Simulation summary

bare W(110) slab, reaction [S]* + Ta(NtBu)(NMe2)3 → NMe2* + [S]Ta(NtBu)(NMe2)2* (Ta(NtBu)(NMe2)3 = (tert-butylimido)tris(dimethylamido)tantalum) at a full inhibitor layer of butanethiol (bound by BuSH → C4H9* + S* + ½ H2; 2.7 per nm²), in-plane cell area 1.48 nm² by optB88-vdW//r2SCAN+rVV10 (remark: not checked against measurements; from a constrained structure, not a true saddle) -> TS energy relative to separated reactants 0.80 eV, Ea from the adsorbed state 1.96 eV
non-crystalline HfO2 with 6.7 surface OH groups per square nanometer, reaction O-H* + HfCp2Cl2 → O-Hf(C5H5)Cl2* + CpH (HfCp2Cl2 = dichlorobis(cyclopentadienyl)hafnium) at a full inhibitor layer of acetic acid (bound by AcOH + OH* → C2H3O2* + H2O; 6.7 per nm²), less one molecule per cell,, in-plane cell area 1.19 nm² by rev-vdW-DF2//r2SCAN+rVV10 (remark: not checked against measurements; a surface atom is drawn up, over an unknown barrier; from a constrained structure, not a true saddle; one patch of a glass that a learned potential made; the true top may be higher) -> TS energy relative to separated reactants 0.94 eV, Ea from the adsorbed state 1.62 eV, change in transition-state energy due to the inhibitor (inhibited − uninhibited, most favorable site on each) 1.36 eV
non-crystalline Al2O3 with 7.2 surface OH groups per square nanometer, reaction [C2H3O2]* + Mo(C6H6)2 → [C2H3O2]Mo(C6H6)* + C6H6 at a full inhibitor layer of acetic acid (bound by AcOH + OH* → C2H3O2* + H2O; 5.4 per nm²), less one molecule per cell,, in-plane cell area 1.11 nm² by rev-vdW-DF2//r2SCAN+rVV10 (remark: not checked against measurements; a lower path may exist; a structure isn't fully relaxed; from a constrained structure, not a true saddle; one patch of a glass that a learned potential made; the constraint may raise the top; the reference layer relaxed to a lower form; the slab has a lower form; the true top may be higher) -> TS energy relative to separated reactants 1.72 eV
bare Cu(111) slab, reaction [C6H6N]* + Hf(OtBu)4 → OtBu* + [C6H6N]Hf(OtBu)3 (Hf(OtBu)4 = tetrakis(tert-butoxo)hafnium) at a full inhibitor layer of aniline (bound by aniline → C6H6N* + ½ H2; 5.4 per nm²), less one molecule per cell,, in-plane cell area 1.48 nm² by rev-vdW-DF2//r2SCAN+rVV10 (remark: not checked against measurements; a higher saddle may lie on the way; a surface atom is drawn up, over an unknown barrier; an inhibitor lifts off the surface, over an unknown barrier; an unconfirmed saddle) -> TS energy relative to separated reactants 2.01 eV, Ea from the adsorbed state 2.74 eV
amorphous SiO2 with 4.1 OH per nm², reaction O-H* + MoOCl4 → O-MoOCl3* + HCl at a full inhibitor layer of trimethoxy(propyl)silane (bound by Si(nPr)(OMe)3 + H* → SiC5H13O2* + CH4O; 2.8 per nm²), 1.45 nm² cell by optB88-vdW//r2SCAN+rVV10 (remark: not checked against measurements; one patch of a glass that a learned potential made; the slab has a lower form) -> TS energy relative to separated reactants 2.33 eV, Ea from the adsorbed state 3.00 eV, change in transition-state energy due to the inhibitor (inhibited − uninhibited, most favorable site on each) 2.75 eV, ΔE, separated reactants → adsorbed products 1.94 eV, reaction energy from the separated reactants to the separated products 1.20 eV
bare Ru(0001), reaction [C2H2O2]H* + RuO4 → [C2H2O2]ORuO2(OH)* at a full inhibitor layer of acetic acid (bound by AcOH → C2H3O2* + ½ H2; 7.6 per nm²), 1.57 nm² cell by optB88-vdW//r2SCAN+rVV10 (remark: not checked against measurements; from a constrained structure, not a true saddle) -> TS energy relative to separated reactants 0.20 eV
a-Si3N4 with 4.3 NH2/nm² and 4.3 NH/nm², reaction N-H* + MoCl5 → N-MoCl4* + HCl at a full inhibitor layer of dichlorodimethylsilane (bound by SiMe2Cl2 + H* → SiC2H6Cl* + HCl; 2.6 per nm²), less one molecule per cell,, in-plane cell area 1.16 nm² by rev-vdW-DF2//r2SCAN+rVV10 (remark: not checked against measurements; its edge-sharing tetrahedra may be unusually reactive; one patch of a glass that a learned potential made; the slab has a lower form) -> TS energy relative to separated reactants 0.07 eV, Ea from the adsorbed state 1.12 eV, change in transition-state energy due to the inhibitor (inhibited − uninhibited, most favorable site on each) 0.91 eV, ΔE, separated reactants → adsorbed products -0.92 eV, reaction energy from the separated reactants to the separated products -0.60 eV